When a N atom occupying an O lattice site in alpha-Al2O3 in No. 167 (charge 0, spin 1/2, about C2 symmetry, nucleus: Al with 6 O at 1.85 to 2.02 Å, 4.69 Å from the atom with the most spin, mean of 2 alike) is calculated with PBEsol on HSE06 geometries, the ²⁷Al quadrupolar coupling constant is 2.55 MHz and the Voronoi spin population of the atom is 0.003 electrons.
We ran r²SCAN + T-matrix and Boltzmann transport on a Mg atom occupying a B lattice site in c-BN (q = +1, 2 unpaired spins, without phonon-carrier scattering) (remark: this method missed its lab check on dopants that give free carriers; the defect's scattering is probably a little low; leaves out scattering by the defect's spin or reorientation; rough, as its spin state depends on the k-points; sensitive to a small gap between the defect's levels) and found that its κL at 300 K with 1 × 10¹⁷ defects/cm³ is 811 W m-1 K-1, its lattice component of the thermal conductivity at 300 K with 1 × 10¹⁸ defects per cm³ is 786 W m-1 K-1, its κph (T = 300 K, n_def = 1 × 10¹⁹ cm⁻³) is 652 W m-1 K-1, its κL at 300 K with 1 × 10²⁰ defects/cm³ is 358 W m-1 K-1 and its phonon thermal conductivity at 300 K and a defect density of 1 × 10²¹ cm⁻³ is 127 W m-1 K-1.
When the gas-phase ligand exchange Pt(MeCp)(CH3)3 + SiH3N(CH3)2 → Pt(N(CH3)2)(MeCp)(CH3)2 + SiH3CH3 is calculated with ωB97X-D3(BJ), the entropy change from separated reactants to the transition state on the singlet potential energy surface at 298 K and 1 bar is -237.2 J/(mol K) and the ΔZPE‡ (singlet, relative to separated reactants) is 9.0 kJ mol⁻¹.
When the F-N pair (F_O–N_O) in ordered Hf0.5Zr0.5O2 in No. 7 (alloy with ordered site occupancies, energetically preferred defect structure taken separately for each charge) is calculated with HSE (remark: not checked against measurements), the Ω_rel for q = -1 with EF at the valence-band maximum is 4.9 Å^3 and the trace of the relaxation volume tensor for q = -1, EF at the CBM is 3.2 Å^3.
We ran HSE on wurtzite GaN alloyed with La at 8.33% of the cation sites (zero stress, one Ga44La4N48 special quasirandom structure (SQS), single-domain) (remark: not checked against measurements) and found that its elastic stiffness coefficient c11 (Voigt notation) is 309 GPa, its elastic stiffness coefficient c12 (Voigt notation) is 128 GPa, its elastic stiffness coefficient c13 (Voigt notation) is 103 GPa, its elastic stiffness coefficient c33 (Voigt notation) is 336 GPa and its elastic stiffness coefficient c44 (Voigt notation) is 84 GPa.
We ran HSE on Ge on Zn's site with added H near the interface of amorphous Al2O3 on amorphous InGaZn4O7 (2.3 Å into the amorphous InGaZn4O7 from interface 1) (remark: one site in one model; its depth differs with its charge; not checked against measurements) and found that its H dissociation energy to interstitial H 6.9 Å into a-InGaZn4O7, EF at the VBM of a-InGaZn4O7 is -1.22 eV and its binding energy (positive if bound) relative to interstitial H 6.9 Å into the amorphous InGaZn4O7, Fermi level at mid-gap of amorphous InGaZn4O7 is -1.22 eV.
We ran rev-vdW-DF2 on a bilayer of α-In2Se3-type In2S3 (fourfold side down) in AbBcA BaAcB stacking (stacking notation starts at the bottom, capitals mark anions) (remark: not checked against measurements; rough, as the gap is nearly or fully closed; a layer's own planes slip at some shifts, so it may keep its form only by symmetry) and found that its VBM relative to the vacuum level above is -7.191 eV and its E_CBM − E_vac (top side) is -7.193 eV.
When gaseous B(CF3)2⁺ (singlet, rearranged, cation of: bis(trifluoromethyl)boron) is calculated with ωB97X-D3(BJ), the Hirshfeld charge on B is 0.21 e.
When a 5-layer stack of WSe2 in AbA CaC BcB AbA BaB stacking (stacking notation starts at the bottom, capitals mark anions) is calculated with rev-vdW-DF2 (remark: not checked against measurements), the interlayer spacing between layers 1 and 2 from the bottom (nearest atomic planes) is 3.185 Å, the interlayer spacing between layers 2 and 3 from the bottom (nearest atomic planes) is 3.185 Å, the interlayer spacing between layers 3 and 4 from the bottom (nearest atomic planes) is 3.186 Å and the interlayer spacing between layers 4 and 5 from the bottom (nearest atomic planes) is 3.177 Å.
When an isolated pair of neutral As and Pd atoms (lowest electronic state found, classical scattering by the repulsive part of the potential, by centre-of-mass energy) is calculated with scalar-relativistic CCSD(T) (remark: not checked against measurements), the diffusion cross-section Q⁽¹⁾ at E = 100 eV is 4.39 Å², the diffusion cross-section Q⁽¹⁾ at E = 300 eV is 2.88 Å², the diffusion cross-section Q⁽¹⁾ at E = 1000 eV is 1.57 Å² and the diffusion cross-section Q⁽¹⁾ at E = 3000 eV is 0.832 Å².
When an O atom (bonded to 3 In; 3.05 Å from the defect) at interstitial H (charge +1; as a hydroxyl; nearest metals In at 2.7 Å, In at 2.8 Å, In at 3.1 Å, In at 3.2 Å and In at 3.2 Å) in amorphous-phase In2O3 is calculated with HSE06 on r²SCAN geometries (remark: such values missed their lab check; a learned potential made the glass; includes a lasting rearrangement of the glass), the ¹⁷O C_Q is 4.74 MHz.
When Mg on Si's site in 4H-SiC in P63mc (4H polytype, charge -2, C3v symmetry, local vibrational mode: the 4th highest of 4, mostly of atoms other than the defect's Mg, in a phonon gap) is calculated with r²SCAN, the squared amplitude of the normalized mass-weighted eigenvector on a C atom 2.09 Å from the defect Mg is 0.30, the squared amplitude of the normalized mass-weighted eigenvector on a C atom 2.08 Å from the defect Mg, largest of 3 such values is 0.11, the 2nd largest fractional contribution to the mode kinetic energy among the 3 C neighbours 2.08 Å away from the Mg of the defect is 0.09, the kinetic energy fraction of the mode localised on the 3rd largest contributor of the 3 C neighbours at 2.08 Å from the defect Mg is 0.09 and the fraction of the mode's kinetic energy localized on the defect's Mg atom is 0.06.
When a hydroxylated MgO (111) facet (initially 13.1 bridging OH/nm²) at a surface uptake of 2.2 HF/nm² (periodic surface cell, 0.92 nm² in area) is calculated with r²SCAN+rVV10 (remark: a rebuilt layer, which a real surface needn't reach; from a provisional projection), the mean ICOHP of the intact Mg–O back bonds before modification, for surface Mg bonded to 1 F of the added atoms is -1.42 eV and the mean ICOHP of the intact Mg–O back bonds after modification, for surface Mg bonded to 1 added F is -1.44 eV.
We ran r²SCAN on a freestanding 1.33-nm-diameter nanowire oriented along the [111] direction of RuAl in No. 221 (longitudinal transport at 300 K, one 54-atom Al27Ru27 unit per period) (remark: not checked against measurements; magnetic here, unlike the bulk, perhaps spuriously; functionals differ widely on its moments; the k-mesh may miscount a channel) and found that its ballistic Landauer conductance is 10.8 G₀, its Sharvin conductance per unit cross section GSh/A is 0.602 ×10¹⁵ S/m², its per-area ballistic conductance ratio (G/A)/(G/A)_bulk is 0.434, its conductivity ratio σ/σ_bulk assuming equal, constant relaxation times is 0.178 and its percentage of ballistic conductance carried by majority-spin electrons is 47 %.
When the reaction ethanedithiol → HS* + C2H4* + HS* (in which further bonds part too; ethanedithiol = 1,2-ethanedithiol) on Cu (111), bare (cell footprint 0.88 nm², gas pressure set to 10 Pa) is calculated with transition-state theory on rev-vdW-DF2//r²SCAN+rVV10 (remark: this method missed its lab check on sticking probabilities; other bonds change too; with estimated vibrations), the log10 of the net rate per site in s⁻¹ at 150 °C, ignoring competing reactions is 4.1, the log10 of the net rate per site in s⁻¹ at 250 °C, ignoring competing reactions is 3.4, the log10 of the net rate per site in s⁻¹ at 350 °C, ignoring competing reactions is 1.1 and the log10 of the net rate per site in s⁻¹ at 450 °C, ignoring competing reactions is -0.9.
We ran transition-state theory on ωB97M-V//r²SCAN+rVV10 on the reaction [CH3O3S]* + Ru(EtCp)2 → EtCp* + [CH3O3S]Ru(EtCp) (Ru(EtCp)2 = bis(ethylcyclopentadienyl)ruthenium) at a full inhibitor layer of methanesulfonic acid (bound by MeSO3H + NH2* → CH3SO3* + NH3; 3.4 per nm²), less one molecule per cell, on amorphous Si3N4 with 4.3×10¹⁴ cm⁻² NH2 and 4.3×10¹⁴ cm⁻² NH (cell footprint 1.16 nm², gas pressure set to 10 Pa) (remark: not checked against measurements; from a constrained structure, not a true saddle; its edge-sharing tetrahedra may be unusually reactive; one patch of a glass that a learned potential made; the final products' energy is unknown; the slab has a lower form; with estimated vibrations) and found that its log10 of the net rate per site in s⁻¹ at 150 °C, ignoring competing reactions is -54.8, its log10 of the net rate per site in s⁻¹ at 250 °C, ignoring competing reactions is -44.6 and its log10 of the net rate per site in s⁻¹ at 350 °C, ignoring competing reactions is -37.6.
When substitutional Si on the Hf site at the 90° head-to-tail (011) domain wall of orthorhombic Pca2_1 HfO2 (twinned by (a,c,b) so that b and c swap, net defect charge 0, site (0, 0, 0) of the nonpolar prototype cell, 74 Å² of domain wall for each defect, wall propagation with oxygens staying within their cation tetrahedra) is calculated with PBEsol on r²SCAN+rVV10 geometries (remark: not checked against measurements; the wall slides freely from some places; only estimated from the clean wall's barrier), the Ea for domain-wall motion past the defect (overall, easy direction) is 0.562 eV and the overall migration barrier of the domain wall past the defect in the harder direction is 0.563 eV.
When the reaction Al(SCH3)2* + F* → Al vacancy + AlF(SCH3)2(g) at a top Al atom (originally bonded to 5 F) on α-AlF3(01-12), 5c site (periodic surface cell, 1.92 nm² in area) is calculated with HSE06-D3(BJ)//r²SCAN+rVV10 (remark: not checked against measurements; a state may be metastable), the desorption energy of the etching product is 4.97 eV.
We ran r²SCAN on 1/6[11-2](111) slip in InAs in No. 216 (glide set, n = 2×10²⁰ cm⁻³) (remark: not checked against measurements) and found that its unstable stacking energy, atoms relaxed only perpendicular to the fault plane is 1043 mJ/m², its position of the unstable stacking fault as a fraction of the slip vector (normal relaxation only) is 0.5, its ideal shear strength (atoms relaxed only normal to the slip plane) is 13.55 GPa and its generalized stacking fault energy (GSFE) at the end of the slip path, relaxed only normal to the fault plane is 32.8 mJ/m².
We ran r²SCAN+rVV10//rev-vdW-DF2 on NH3* → NH2* + H* on acac-precovered Ru(0001) (1.9 acac/nm²) (1.59 nm² cell, acac: acetylacetonate) (remark: the same calculation in rev-vdW-DF2 missed its lab check on clean surfaces' barriers; the barrier may be too high, as the path starts above the reactants' lowest state) and found that its activation energy (Ea) relative to the adsorbed reactant state is 1.84 eV and its activation barrier for the back reaction starting from separately adsorbed products is 1.56 eV.
When an isolated slab with 12 metal-atom layers built from bulk ferroelectric Pca21 HfO2 in the (001) orientation (polar along c, added OH⁻/H⁺ ion pairs at 1 per 26 Å² cell, anion on the positive face and cation on the negative) is calculated with r²SCAN+rVV10 (remark: not checked against measurements), the average nearest-neighbour bond length in cation plane 1 starting from the polarisation's positive face is 2.077 Å, the average nearest-neighbour bond length in cation plane 2 starting from the polarisation's positive face is 2.133 Å, the average nearest-neighbour bond length in cation plane 3 starting from the polarisation's positive face is 2.131 Å, the average nearest-neighbour bond length in cation plane 4 starting from the polarisation's positive face is 2.131 Å, the average nearest-neighbour bond length in cation plane 5 starting from the polarisation's positive face is 2.131 Å and the average nearest-neighbour bond length in cation plane 6 starting from the polarisation's positive face is 2.130 Å.
When LaRh2B2C in No. 139 (r2SCAN-optimized geometry) is calculated with GGA-PBEsol, the ⟨vF⟩ is 5.38 ×10⁵ m/s.
When gaseous Ni(dmap)2 (name: bis(1-dimethylamino-2-propoxo)nickel) is calculated with ωB97M-V//ωB97X-D3(BJ), the electronic energy of the triplet state with respect to the singlet state is 0.16 eV.
We ran ωB97M-V/C-PCM//B3LYP-D4 with no outer waters and a literature proton hydration energy on the formation of the [MoO3(C2H4NO2)(C2H5NO2)]⁻ anion by H⁺ release from aqueous [MoO2(C2H4NO2)(C2H5NO2)(OH)] (ligand, in any protonation state: glycinate) (remark: the same calculation in ωB97M-V/SMD missed its lab check) and found that its pK_a at 25 °C is 7.0.